Simulation summary

crystal  space group  system  functional  remark  result
HfAlPd<sub>6</sub>  P4/mmm  -  PET-OMat-S (machine-learned potential)  -  formation energy from the elements -0.77 eV/atom
MnFe<sub>2</sub>Si  Fm-3m  +1.5% biaxial strain in the (001) plane  LDA+SOC  -  density of states N(E) averaged over approximately E<sub>F</sub> ± 0.2 eV 0.947 states/eV per atom; largest on-site spin moment 2.329 Bohr magnetons; maximum absolute site-resolved orbital moment m<sub>orb</sub> 0.017 Bohr magnetons
ε-iron  -  -  HSEsol  -  density of states N(E) averaged over approximately E<sub>F</sub> ± 0.2 eV 0.787 states/eV per atom; avg. Fermi velocity v<sub>F</sub> 5.345 10⁵ m/s
CdZn<sub>5</sub>SSe<sub>5</sub>  P3m1  -0.8% uniaxial strain along [11-20]  HSE06 hybrid DFT  -  length of lattice vector a 4.044 angstrom; c lattice constant 19.94 angstrom; ρ<sub>calc</sub> 5.120 g cm⁻³; average nearest-neighbor distance 2.451 angstrom; shortest center-to-vertex distance in the Se coordination polyhedron 2.468 angstrom; longest Se bond length in the first coordination shell 2.652 angstrom
Ba<sub>3</sub>As<sub>2</sub>P  P-62m  -  PBEsol+D3  -  calculated direct band gap 0.413 eV
Ti<sub>4</sub>TaCrSi<sub>4</sub>  P3m1  -  GAM  doubtful: it includes the strain energy of another functional's geometry  formation energy from the elements 0.24 eV/atom
LiVOsSn  F-43m  -  optB88-vdW  -  lowest optical-branch frequency at the BZ center (negative for an imaginary mode) 166.5 cm-1
V3W3Sb2  R32  -  r2SCAN meta-GGA  -  atomic volume 15.7 Å3/atom
MnGa2Al6  P-62m  -  mBEEF  -  calculated energy gap 0.00 eV
RhZn2Ga  P21/m  -  DFT (PBEsol)  -  density of states N(E) averaged over approximately E<sub>F</sub> ± 0.2 eV 0.386 states/eV per atom
LuBiO<sub>4</sub>  P2<sub>1</sub>/c  -0.5% uniaxial strain along [001]  HSE06 hybrid DFT  -  calculated energy gap 2.38 eV
Ir<sub>2</sub>PtNi  Pmm2  -  DFT (PBEsol)  -  density of states N(E) averaged over approximately E<sub>F</sub> ± 0.2 eV 1.170 states/eV per atom; avg. Fermi velocity v<sub>F</sub> 3.230 10⁵ m/s; VRH shear modulus G 150.4 GPa; polycrystalline Young's modulus (Hill) 389.8 GPa; energy difference ΔE with respect to the I-4m2 phase -4.99 meV per atom; ν (Hill average) 0.296
Y<sub>2</sub>Mn<sub>3</sub>FeSi<sub>4</sub>  P-4m2  +4.5% shear strain between [001] and [110]  DFT (PBEsol)  -  total magnetic moment per atom 0.59 μB/atom
Pt<sub>2</sub>Ni<sub>2</sub>AgRu<sub>3</sub>  I4mm  -  HSE06 hybrid DFT  -  atomic volume 13.5 Å3/atom
HfTaTeSSe<sub>2</sub>  Pm  +2.4% biaxial strain in the (001) plane  HSE12  -  density of states N(E) averaged over approximately E<sub>F</sub> ± 0.4 eV 0.357 states/eV per atom
Ag<sub>2</sub>VCl<sub>5</sub>Br  I4mm  -  DFT (PBEsol)  -  formation energy from the elements -0.74 eV/atom